Simulation summary

1. cubic Y2O3 (Ia-3), N on O's site next to a vacancy of Y, charge +1, spin 1/2, on the Y site with 6 O at a mean 2.28 Å, about C1 symmetry, nucleus: Y with 6 O at 2.22 to 2.44 Å and 1 N at 2.94 Å, 2.94 Å from the atom with the most spin: hybrid DFT (HSE06) Voronoi atomic spin population ρ 0.006 electrons, integrated p spin density inside the atomic PAW sphere -0.001 electrons, d-orbital spin population in the atom's PAW sphere 0.006 electrons, f-orbital spin population in the atom's PAW sphere 0.001 electrons
2. 5-fold site on the ScF3(100) surface, ligand transfer F* + AlCl(CH3)2 → Cl* + AlF(CH3)2, which hands Cl to a top Sc atom (originally bonded to 5 F; already with 1 Cl in place of as many F), cell area 1.62 nm²: r2SCAN+rVV10 zero-point energy correction to the pre-reaction adsorption energy 0.01 eV
3. alpha-Al2O3, F_O–Ga_Al complex, charge 0, spin 1/2, about C1 symmetry, nucleus: Al with 6 O at 1.82 to 1.99 Å, 3.62 Å from the atom with the most spin: r2SCAN on HSE06 geometries (remark: this charge is never the stable one) quadrupole coupling constant C_Q(²⁷Al) -3.73 MHz, Voronoi atomic spin population ρ 0.003 electrons
4. GaN(000-1) surface with spectator H adatoms away from the reaction site, reaction C2H5* + H* → C2H6(g) (recombinative desorption) at two neighbouring top atoms (N-C2H5 and N-H), 0.75 ML H coverage, 1.05 nm² surface cell: HSE06-D3(BJ)//r2SCAN+rVV10 (remark: not checked against measurements) reaction energy to the separated products 4.20 eV
5. anatase TiO2(001) hydroxylated to 4.7 terminal OH groups/nm², Ti atom (in I2Ti; bonded to 2 I, and to 2 O of the surface) of the adsorbed product of the step O-H* + O-TiI3* → (O)2TiI2* + HI (earlier: TiI4 binds at O-H and loses I as HI), surface coverage 0.78 nm⁻²: HSE06 ΔSCF on r2SCAN+rVV10 geometries (remark: not checked against measurements; the real surface's full reconstruction is left out; the product may have lower forms; less sure for a transition metal in a compound) core-level Ti 2p3/2 binding-energy shift (relative to Ti bonded to 4 I in gaseous titanium tetraiodide) -0.48 eV
6. Si(100)-2×1 with both atoms of every dimer capped by a single H, reaction Si-H* + FeCp2 → Si-Fe(C5H5)* + CpH (ligand exchange on a hydrogen-ended surface), surface supercell of 1.18 nm²: r2SCAN+rVV10 (remark: not checked against measurements; a spin crossing wasn't calculated; its electronic state is in doubt) overall reaction barrier, maximum energy rise from any state to a subsequent state, including product desorption 2.20 eV
7. CH3C(O)CHC(CH2)O adsorbed on the Al/Cu-terminated (101) surface of θ-CuAl2: r2SCAN+rVV10//rev-vdW-DF2 (remark: the same calculation in rev-vdW-DF2 missed its lab check) energy of formation from CH4(g), H2O(g) and H2(g) 4.31 eV
8. transition state of the gas-phase ligand exchange Cu(hfac)(vtms) + BH3 → CuH(vtms) + BH2OC(CF3)(CHC(CF3)(O)), singlet path, step 2 of 2; hfac: hexafluoroacetylacetonate, vtms: vinyltrimethylsilane, SiC5H12: ωB97X-D3(BJ) interatomic distance R(Cu-O) for the bond cleaved during the reaction 3.04 Å, Mayer bond order of the reaction's scissile Cu–O bond 0.00, interatomic distance R(B-H) for the bond cleaved during the reaction 1.28 Å, Mayer bond order of the reaction's scissile B–H bond 0.61, Cu–H separation for the bond created by the reaction 1.73 Å, Mayer bond order (MBO) of the Cu–H bond created during the reaction 0.37
9. wurtzite BeO (P63mc), B on Be's site, charge -3, C1 symmetry, atom: the defect's B, with 1 O and 4 Be as neighbours: DFT (r2SCAN) ω_E (stiffest axis, all other atoms clamped) 1098 1/cm, Einstein wavenumber along the intermediate principal axis (all other atoms fixed) 685 1/cm, ν̃_E (softest axis, all other atoms fixed) 525 1/cm
10. protonolysis reaction Sn(CH3O)3(CH3)(g) + CH3OH(g) → Sn(CH3O)4(g) + CH4(g): transition-state theory with Eckart tunneling on ωB97M-V//ωB97X-D3(BJ) (remark: this method missed its lab check on rates) log10 k at 100 °C (high-pressure limit, k in cm³ molecule⁻¹ s⁻¹) -31.2, log10 k at 200 °C (high-pressure limit, k in cm³ molecule⁻¹ s⁻¹) -27.8, log10 k at 300 °C (high-pressure limit, k in cm³ molecule⁻¹ s⁻¹) -25.5, log10 k at 400 °C (high-pressure limit, k in cm³ molecule⁻¹ s⁻¹) -23.8
11. free-standing (011) slab of nonpolar orthorhombic (Pbcn) Hf0.5Zr0.5O2 with 8 cation layers, 4.9 x 5.7 x 5.2 Å reference cell for hkl, interleaved Hf and Zr planes, top and bottom surfaces each with 2 H2O adsorbed per 38 Å² cell: r2SCAN on r2SCAN+rVV10 geometries (remark: not checked against measurements; it may have no barrier to the lower form; sensitive to the arrangement of H; only metastable) magnitude of the vacuum-level step across the film 0.12 eV
12. tetragonal intermetallic TiAl (P4/mmm, #123), brittle cleavage parallel to the (110) crystallographic plane, L1_0 phase, Al/Ti terminations, interlayer spacing of 1.41 Å at the cleavage plane: PBEsol on rescaled r2SCAN geometries (remark: not checked against measurements; may be of another magnetic state) relaxed work of separation W_sep in the 1×1 surface cell (both surfaces combined) 4.40 J/m², sum of the unrelaxed surface energies of the two cleavage faces (γ_1 + γ_2) 4.49 J/m², critical stress σ_c for rigid cleavage, estimated at the r²SCAN peak-stress opening 23.3 GPa
13. GaAlSb2 (P-4m2), Be on Al's site, an ordered alloy, with the pure elements as reservoirs: hybrid DFT (HSE06) (remark: not checked against measurements) midgap formation energy 0.57 eV, preferred defect charge q with the electron chemical potential at mid-gap -1 e, energy of formation for net charge -1 with the electron chemical potential at the VBM 1.12 eV
14. hydroxylated monoclinic HfO2(-111), with 2.3 terminal OH, 2.3 bridging OH and 2.3 H2O per nm², surface Hf atom (bonded to 6 O, and to Cl of the adsorbate; 2.0 Å below the adsorbate-free surface's top heavy atom) beside intact adsorbed SiMe3Cl, coverage 0.76 per nm²: PBEsol ΔSCF on r2SCAN+rVV10 geometries (remark: its lab check passed, but had no case like this; its calibration, in a metal, may not carry over; less sure for a transition metal in a compound) BE(Hf 4f7/2) relative to E_vac of the surface prior to adsorption (single-line experimental calibration) 20.80 eV
15. gaseous ZnCl(dmp), name: chloro(3-dimethylaminopropyl)zinc: G0W0@ωB97X-D3(BJ)//ωB97X-D3(BJ) (remark: not checked against measurements) ionisation energy of occupied level 8, counted from the highest, degenerate levels grouped 13.3 eV, ionisation energy of occupied level 9, counted from the highest, degenerate levels grouped 13.9 eV, ionisation energy of occupied level 10, counted from the highest, degenerate levels grouped 14.7 eV, ionisation energy of occupied level 11, counted from the highest, degenerate levels grouped 14.7 eV, ionisation energy of occupied level 12, counted from the highest, degenerate levels grouped 15.2 eV, ionisation energy of occupied level 13, counted from the highest, degenerate levels grouped 16.0 eV
16. O grain-boundary diffusion in the (11-23)[1-100] symmetric tilt GB of HCP Ru: DFT (PBEsol) (remark: the same calculation in r2SCAN missed its lab check) segregation energy, E_seg, with respect to the most stable bulk site in Ru (negative for attraction) -1.89 eV
17. Sb diffusion along the coincidence interface of Rh(111) with Ti-terminated TiN(111), matched at 16:13 surface cells, rotated by 13.9°, TiN strained by -0.4% and -0.4%: RPBE (remark: the same calculation in r2SCAN missed its lab check; an idealized interface) segregation energy, E_seg, with respect to the most stable bulk site in Rh (negative for attraction) -0.24 eV
18. hydroxylated monoclinic ZrO2(001) surface (7.5 bridging OH/nm²), C atom (in C7H12HfNO; bonded to H, 2 C and Hf; one of 5 alike) of the adsorbed product of the step O-Hf(C5H5)(NMe2)2* + H2O → O-Hf(C5H5)(NMe2)(OH)* + HNMe2 (earlier: HfCp(NMe2)3 binds at O-H and loses NMe2 as HNMe2), surface coverage 0.93 nm⁻²: PBEsol ΔSCF on r2SCAN+rVV10 geometries (remark: its lab check passed, but had no case like this; the product may have lower forms) BE(C 1s) relative to E_vac of the surface prior to adsorption (single-line experimental calibration) 289.69 eV
19. (101) surface of α-cristobalite SiO2 with 4.9 Q³ silanols/nm², band of the Si-O stretch of OH bonded to Si (mixed with the motion of the slab's own bonds; one mode per cell) at the reacting site before the step O-HfBr3* + H2S → O-HfBr2(SH)* + HBr (earlier: HfBr4 binds at O-H and loses Br as HBr), simulation cell of 1.6 nm²: DFT (PBEsol) (remark: not checked against measurements) I_IR per cell (E ⊥ surface) 6.8 km/mol
20. amorphous In-Ga-Zn oxide (In:Ga:Zn = 1:1:4), Ga atom (bonded to 5 O; to 4 O without the defect; 2.71 Å from the defect) at interstitial H (charge +1; as a hydroxyl; nearest metals Zn at 2.3 Å, Ga at 2.6 Å, Ga at 2.7 Å, In at 2.9 Å and Zn at 2.9 Å): DFT (r2SCAN) (remark: such values missed their lab check; a learned potential made the glass) ⁷¹Ga quadrupolar coupling constant C_Q 26.7 MHz, quadrupolar asymmetry parameter η_Q 0.43
21. Ge-Ge bond of the SiGe cluster model GeH(GeH3)(SiH3)-GeH3 undergoing oxidation by peroxyacetic acid in aqueous solution, 3 extra explicit waters, c(etchant) = 1 mol/L, oxidation in one step: r2SCAN-D4/SMD//B3LYP-D4 (remark: this method missed its lab check; the change with temperature is unreliable; B3LYP-D4 and ωB97M-V disagree, so the saddle may be misplaced; ωB97M-V's barriers for Ge and SiGe are far above those from measured etch rates) log10 of the reaction rate per bond in 1/s from the Eyring equation at 80 °C with 1 M etchant -2.0
22. InGaZnO4, recoiling O atom, layered, Ga/Zn-ordered structure, axes b < a < c, bonded to 2 Ga and 2 Zn, 182-atom cell at 0 K, kicked along [1 -0.3 -0.75], 42° from pointing at a bonded neighbour, on a line that passes 0.3 Å from the O atom 2.6 Å ahead, one trajectory after a recoil of 24.8 eV: r2SCAN molecular dynamics (remark: may be off, as a trajectory didn't conserve energy well) elapsed time t at peak PE 138.8 fs, recoil atom displacement at peak potential energy 0.28 Å, shortest Ga-Ga interatomic distance in the supercell during the trajectory 2.77 Å, Ga–In distance of closest approach in the simulation cell 3.11 Å, Ga–O distance of closest approach in the simulation cell 1.48 Å, Ga–Zn distance of closest approach in the simulation cell 2.70 Å
23. amorphous mixed oxide of indium, gallium and zinc in the atomic proportions 2:1:2, O atom (bonded to 3 In and 1 Zn; 3.31 Å from the defect) at an O vacancy (charge +2; the missing O was bonded to 2 In, 1 Ga and 1 Zn; nearest metals Ga at 2.1 Å, Zn at 2.4 Å, In at 2.4 Å, In at 2.7 Å and Ga at 3.0 Å): DFT (r2SCAN) (remark: not checked against measurements; a learned potential made the glass; includes a lasting rearrangement of the glass; without the cell's charged background, about 0.2 eV higher per unit of positive charge; with the core hole its sign may differ) initial-state O 1s binding energy relative to the average for oxygen in the defect-free film 0.32 eV, change in the atom's initial-state O 1s binding energy on introducing the defect -0.04 eV
24. (001)Ge/Al2O3 structure, O atom (bonded to 1 Al at 1.88 Å and 2 Ge at 1.91 to 1.92 Å; 4.2 Å from the defect's centre; 0.6 Å into the amorphous Al2O3 from the interface) at a Ge dangling bond (backed by three Ge) with N in place of the Ge (charge -1; spin moment 1 μB; 1.2 Å into the Ge from the interface) in a stack: hybrid DFT (HSE06) (remark: one small model of the interface) ground-state O partial charge from intrinsic atomic orbitals -0.77 e
25. ferroelectric Pca2_1 HfO2(001) film sandwiched between Ti-terminated TiN(111) electrodes under short-circuit conditions, 8 cation planes thick, rock-salt TiN strained to fit the film, abrupt single-domain model, polarization counted from cubic fluorite, with 1/2 O removed for each outermost cation at its top interface, polarized toward the top interface: LDA on r2SCAN+rVV10 geometries (remark: not checked against measurements) E_⊥ in the film (normal to the film plane, negative if opposing P) -2.6 MV/cm
26. diffusion of the interstitial C in bulk fluorite NiSi2: RPBE (remark: not checked against measurements) migration activation energy 0.45 eV
27. bilayer of GaSe-type Ga2SSe (Se-Ga-Ga-S from the bottom) on GaS midway between AbbA BccB and AbbA CaaC stacking, sites labeled bottom to top, uppercase for anions and lowercase for cations, strained to the same lattice parameter: rev-vdW-DF2 (remark: not checked against measurements) potential step ΔV (upper minus lower vacuum) -242.6 mV
28. amorphous mixed oxide of indium, gallium and zinc in the atomic proportions 1:3:6, O atom (neighbours Ga at 1.88 Å (which has 4 O), Zn at 2.00 Å (4 O), Zn at 2.04 Å (4 O), Zn at 2.10 Å (4 O)), defect-free quenched configuration #7, spectral broadening 1 eV, measured ZnO peak used as the energy calibration standard: r2SCAN with a full core hole (remark: such values missed their lab check; a learned potential made the glass) O K-edge XANES onset energy at σ = 0.25 Mb 532.53 eV, center of gravity of the O K-edge absorption from 528 to 548 eV 538.54 eV, photon energy of the 1st of 2 absorption maxima at the oxygen K edge 535.3 eV, hν at the 2nd of 2 O K-edge absorption maxima 536.7 eV
29. TS of the oxidative addition IrCl(CO)2(g) + CH3OH(g) → IrH(CH3O)Cl(CO)2(g), on the singlet surface: ωB97X-D3(BJ) bond-breaking O···H distance 1.51 Å, O-H Mayer bond order (breaking bond) 0.28, length of the forming Ir–O bond 2.03 Å, Ir–O Mayer bond order (forming bond) 0.59, length of the forming Ir–H bond 1.60 Å, Ir–H Mayer bond order (forming bond) 0.70
30. elementary step cyclo[C(CH3)(SiCl3)CHCHCHCH]* → (MeCp)* + SiCl3* on Si-terminated (210) HfSi in the b < c < a axis convention: harmonic transition-state theory on RPBE//rev-vdW-DF2 lg(k_rev/s⁻¹) at 300 °C, site-normalised, unit coverages -15.1, log10 of the probability of reaction per surface impingement from the gas at 300 °C -18.6
31. bilayer of α-In2Se3-type Al2Se3 (fourfold side down) in AbBcA AbBcA stacking, atomic planes listed from the bottom, A/B/C for anions and a/b/c for cations: HSE06-D3(BJ) on r2SCAN+rVV10 geometries (remark: not checked against measurements; sensitive to the layer spacing, which this method didn't relax) total energy minus that of the AbBcA BcCaB stacking 108.27 meV per unit cell
32. transition state of the gas-phase ligand metathesis of ZrF4 with SiH2I2 yielding ZrF3I and SiH2FI, on the singlet surface: ωB97X-D3(BJ) magnitude of the imaginary vibrational frequency 138 1/cm, q_Hirshfeld (first reactant fragment) -0.08 e